First-principles data

Formula, Theory, Result
CH3C(CH3)O adsorbed on Mo(110), rev-vdW-DF2, zero-point energy change on adsorption 0 eV; net Bader charge on the adsorbate -0.89 e; work function change on adsorption (one adsorbate per 1.12 nm²) -0.54 eV; highest harmonic wavenumber of the adsorbate 3021 cm-1
(CH3)3CNH2* on Cu(111), rev-vdW-DF2, zero-point energy change on adsorption 0.04 eV; net Bader charge on the adsorbate 0.08 e; work function change on adsorption (one adsorbate per 0.9 nm²) -1.25 eV; highest harmonic wavenumber of the adsorbate 3358 cm-1
Al(CH3CH(CH2)CH3)3 adsorbed on Al/Sc-terminated Al3Sc(111), rev-vdW-DF2, zero-point energy change on adsorption -0.03 eV; net Bader charge on the adsorbate -0.33 e; work function change on adsorption (one adsorbate per 2.03 nm²) -0.30 eV; highest harmonic wavenumber of the adsorbate 3017 cm-1
cyclo[CH(CH(CH3)2)CH2CH2CH(CH3)CH2CH2] adsorbed on Ru(10-11), rev-vdW-DF2, zero-point energy change on adsorption -0.14 eV; net Bader charge on the adsorbate 0.03 e; work function change on adsorption (one adsorbate per 1.59 nm²) -0.76 eV; highest harmonic wavenumber of the adsorbate 3016 cm-1
BF3* on Ir(211), rev-vdW-DF2, zero-point energy change on adsorption 0.01 eV; net Bader charge on the adsorbate -0.06 e; work function change on adsorption (one adsorbate per 1.09 nm²) -0.08 eV; highest harmonic wavenumber of the adsorbate 1399 cm-1
Al(CH3CH(CH2)CH3)2F adsorbed on Al-terminated γ-TiAl(110), rev-vdW-DF2, zero-point energy change on adsorption -0.01 eV; net Bader charge on the adsorbate -0.90 e; work function change on adsorption (one adsorbate per 1.83 nm²) -0.06 eV; highest harmonic wavenumber of the adsorbate 3023 cm-1
CO2 adsorbed on Co/Si-terminated CoSi2(110), rev-vdW-DF2, zero-point energy change on adsorption 0.01 eV; net Bader charge on the adsorbate -1.48 e; work function change on adsorption (one adsorbate per 1.21 nm²) 0.14 eV; highest harmonic wavenumber of the adsorbate 1239 cm-1
SiBr2I2 on Si-terminated hexagonal MoSi2(10-11), rev-vdW-DF2, zero-point energy change on adsorption 0.02 eV; net Bader charge on the adsorbate 0.01 e; work function change on adsorption (one adsorbate per 1.07 nm²) -0.21 eV; highest harmonic wavenumber of the adsorbate 455 cm-1
Rh(111) with adsorbed cyclo-CH(CH3)CH2CH2CH2CH2, rev-vdW-DF2, zero-point energy change on adsorption -0.08 eV; net Bader charge on the adsorbate 0.04 e; work function change on adsorption (one adsorbate per 1.01 nm²) -0.72 eV; highest harmonic wavenumber of the adsorbate 2993 cm-1
CH3Br adsorbed on Si-terminated C54-TiSi2(111), rev-vdW-DF2, zero-point energy change on adsorption 0.01 eV; net Bader charge on the adsorbate -0.03 e; work function change on adsorption (one adsorbate per 1.36 nm²) -0.44 eV; highest harmonic wavenumber of the adsorbate 3106 cm-1